First-principles data

Compound & Space group & Functional & Remark & Largest atomic moment [μB] & Magnetisation [T] \\
\hline
Ca3Sb & Cmcm & DFT-r2SCAN & the magnetic order is undecided & 0.11 & 0.00 \\